DFT results

[r2SCAN+D4] In4AlGaTe2Se4 [Cm] (remark: doubtful: it includes the strain energy of another functional's geometry): energy of mixing from In2GaTeSe2 and In2AlTeSe2 in the Cm structure = 6.248 meV/atom